Mo2W2GeSi7 in No. 99 by MACE-MPA-0 (machine-learned potential) -> elastic constant C44 161.7 GPa, Poisson's ratio (Hill average) 0.218, longitudinal speed of sound in a polycrystal 7.730 km/s, transverse speed of sound in a polycrystal 4.644 km/s, elastic Debye temperature 639.0 K
ZrAg3NaTe4 in No. 215 by HSE06 -> elastic constant C44 5.80 GPa, Poisson's ratio (Hill average) 0.368, longitudinal speed of sound in a polycrystal 2.635 km/s, transverse speed of sound in a polycrystal 1.203 km/s, elastic Debye temperature 125.6 K
ZnPdYLa in No. 216 by SOGGA -> elastic constant C44 23.32 GPa, Poisson's ratio (Hill average) 0.368, longitudinal speed of sound in a polycrystal 3.743 km/s, transverse speed of sound in a polycrystal 1.710 km/s, elastic Debye temperature 202.6 K
V2Pb in I4/mmm by PET-OMat-S (machine-learned potential) -> elastic constant C44 68.23 GPa, Poisson's ratio (Hill average) 0.275, longitudinal speed of sound in a polycrystal 4.366 km/s, transverse speed of sound in a polycrystal 2.432 km/s, elastic Debye temperature 313.4 K
VZrSb in No. 139 by PET-OMat-S (machine-learned potential) -> elastic constant C44 39.49 GPa, Poisson's ratio (Hill average) 0.332, longitudinal speed of sound in a polycrystal 4.969 km/s, transverse speed of sound in a polycrystal 2.494 km/s, elastic Debye temperature 309.3 K
MgZnSn in P63mc by PET-MAD-S 1.6 (machine-learned potential) -> elastic constant C44 21.12 GPa, Poisson's ratio (Hill average) 0.306, longitudinal speed of sound in a polycrystal 3.985 km/s, transverse speed of sound in a polycrystal 2.108 km/s, elastic Debye temperature 254.2 K
HgCd4SeTe4 in No. 160 by PBEsol -> elastic constant C44 12.34 GPa, Poisson's ratio (Hill average) 0.352, longitudinal speed of sound in a polycrystal 3.146 km/s, transverse speed of sound in a polycrystal 1.504 km/s, elastic Debye temperature 157.0 K
Sn2TiVC4 in No. 156 by PET-OMat-S (machine-learned potential) -> elastic constant C44 21.04 GPa, Poisson's ratio (Hill average) 0.357, longitudinal speed of sound in a polycrystal 5.971 km/s, transverse speed of sound in a polycrystal 2.816 km/s, elastic Debye temperature 387.1 K
GaIn6PAs6 in No. 160 by PET-OMAD-S (machine-learned potential) -> elastic constant C44 22.04 GPa, Poisson's ratio (Hill average) 0.300, Vickers hardness (empirical estimate) 3.845 GPa, longitudinal speed of sound in a polycrystal 4.056 km/s, transverse speed of sound in a polycrystal 2.166 km/s, elastic Debye temperature 239.9 K
TaRu4Al3 in P4/mmm by PET-OMat-S (machine-learned potential) -> elastic constant C44 108.2 GPa, Poisson's ratio (Hill average) 0.286, longitudinal speed of sound in a polycrystal 6.074 km/s, transverse speed of sound in a polycrystal 3.324 km/s, elastic Debye temperature 455.9 K
GaY2Lu3N6 in No. 187 by MACE-MPA-0 (machine-learned potential) -> elastic constant C44 84.40 GPa, Poisson's ratio (Hill average) 0.330
Ga3CuSb2Te2 in No. 115 by PBEsol -> elastic constant C44 35.95 GPa, Poisson's ratio (Hill average) 0.279, longitudinal speed of sound in a polycrystal 3.942 km/s, transverse speed of sound in a polycrystal 2.181 km/s, elastic Debye temperature 239.1 K
Zn2PdNi in P4/mmm by HISS -> elastic constant C44 103.1 GPa, Poisson's ratio (Hill average) 0.291, longitudinal speed of sound in a polycrystal 5.175 km/s, transverse speed of sound in a polycrystal 2.809 km/s, elastic Debye temperature 397.4 K
Cd7S4Te3 in No. 160 by Stillinger-Weber (force field) -> elastic constant C44 26.22 GPa, Poisson's ratio (Hill average) 0.270, longitudinal speed of sound in a polycrystal 3.990 km/s, transverse speed of sound in a polycrystal 2.239 km/s, elastic Debye temperature 243.0 K
InPdTiMg in No. 216 by PBEsol -> elastic constant C44 62.56 GPa, Drude plasma energy (mean over directions) 3.955 eV, resistivity times mean free path, ρλ (mean over directions) 13.89 10⁻¹⁶ Ω m², Poisson's ratio (Hill average) 0.386
CdCsAs in No. 129 by PBEsol -> elastic constant C44 9.77 GPa, Poisson's ratio (Hill average) 0.226, longitudinal speed of sound in a polycrystal 2.613 km/s, transverse speed of sound in a polycrystal 1.554 km/s, elastic Debye temperature 163.8 K
In4YP5 in No. 119 by PBEsol -> elastic constant C44 -0.90 GPa
AgYAs in No. 187 by PET-OMat-S (machine-learned potential) -> elastic constant C44 37.09 GPa, Poisson's ratio (Hill average) 0.343, longitudinal speed of sound in a polycrystal 4.074 km/s, transverse speed of sound in a polycrystal 1.991 km/s, elastic Debye temperature 238.6 K
TaHf3C4 in No. 123 by PET-MAD-S 1.6 (machine-learned potential) -> elastic constant C44 137.3 GPa, Poisson's ratio (Hill average) 0.205, longitudinal speed of sound in a polycrystal 5.876 km/s, transverse speed of sound in a polycrystal 3.579 km/s, elastic Debye temperature 512.9 K
InGa5Sb6 in R3 by PBEsol -> elastic constant C44 22.64 GPa, Poisson's ratio (Hill average) 0.262, Vickers hardness (empirical estimate) 4.186 GPa, longitudinal speed of sound in a polycrystal 3.917 km/s, transverse speed of sound in a polycrystal 2.223 km/s, elastic Debye temperature 238.3 K
GaMnHf in No. 107 by HSE06 -> elastic constant C44 100.9 GPa, Poisson's ratio (Hill average) 0.269, longitudinal speed of sound in a polycrystal 4.853 km/s, transverse speed of sound in a polycrystal 2.728 km/s, elastic Debye temperature 362.7 K
SrZn3Si in I4mm by PET-MAD-S 1.6 (machine-learned potential) -> elastic constant C44 51.96 GPa, Poisson's ratio (Hill average) 0.229, longitudinal speed of sound in a polycrystal 4.666 km/s, transverse speed of sound in a polycrystal 2.765 km/s, elastic Debye temperature 341.0 K
HgMg6O7 in No. 139 by SevenNet-0 (machine-learned potential) -> elastic constant C44 69.78 GPa, Poisson's ratio (Hill average) 0.314, longitudinal speed of sound in a polycrystal 6.792 km/s, transverse speed of sound in a polycrystal 3.535 km/s, elastic Debye temperature 534.1 K
HgZn3Se3Te in P3m1 by Stillinger-Weber (force field) -> elastic constant C44 20.63 GPa, Poisson's ratio (Hill average) 0.336, longitudinal speed of sound in a polycrystal 3.982 km/s, transverse speed of sound in a polycrystal 1.980 km/s, elastic Debye temperature 225.8 K
TiHfSi2C4 in No. 156 by PET-MAD-S 1.6+D3(BJ) (machine-learned potential) (remark: doubtful: the cell is unstable against strain in DFT) -> elastic constant C44 34.40 GPa, Poisson's ratio (Hill average) 0.321, longitudinal speed of sound in a polycrystal 6.949 km/s, transverse speed of sound in a polycrystal 3.569 km/s, elastic Debye temperature 516.1 K
SnBi2ZnO6 in No. 146 by SevenNet-0 (machine-learned potential) -> elastic constant C44 27.47 GPa, Poisson's ratio (Hill average) 0.355, longitudinal speed of sound in a polycrystal 3.803 km/s, transverse speed of sound in a polycrystal 1.805 km/s, elastic Debye temperature 250.9 K
Nb5MoN6 in No. 189 by PET-OMat-S (machine-learned potential) -> elastic constant C44 192.4 GPa, Poisson's ratio (Hill average) 0.271, longitudinal speed of sound in a polycrystal 8.260 km/s, transverse speed of sound in a polycrystal 4.628 km/s, elastic Debye temperature 694.6 K
B5Al3P5As3 in No. 156 by PET-OMAD-S (machine-learned potential) -> elastic constant C44 50.77 GPa, Poisson's ratio (Hill average) 0.254, Vickers hardness (empirical estimate) 9.681 GPa, longitudinal speed of sound in a polycrystal 7.468 km/s, transverse speed of sound in a polycrystal 4.287 km/s, elastic Debye temperature 570.9 K
Zn2Hg2CdSe5 in No. 119 by LDA -> elastic constant C44 27.47 GPa, Poisson's ratio (Hill average) 0.356, longitudinal speed of sound in a polycrystal 3.600 km/s, transverse speed of sound in a polycrystal 1.703 km/s, elastic Debye temperature 194.2 K
AgZr2Sc2 in No. 139 by MACE-MPA-0 (machine-learned potential) -> elastic constant C44 47.15 GPa, Poisson's ratio (Hill average) 0.297, longitudinal speed of sound in a polycrystal 4.472 km/s, transverse speed of sound in a polycrystal 2.402 km/s, elastic Debye temperature 284.0 K
AlNaS2 in No. 166 by MACE-MPA-0 (machine-learned potential) -> elastic constant C44 30.57 GPa, Poisson's ratio (Hill average) 0.234, longitudinal speed of sound in a polycrystal 6.562 km/s, transverse speed of sound in a polycrystal 3.866 km/s, elastic Debye temperature 484.3 K
Al2InPAs2 in No. 119 by GFN1-xTB (tight binding) -> elastic constant C44 12.87 GPa, Poisson's ratio (Hill average) 0.383, Vickers hardness (empirical estimate) 2.490 GPa, longitudinal speed of sound in a polycrystal 4.564 km/s, transverse speed of sound in a polycrystal 1.991 km/s, elastic Debye temperature 234.5 K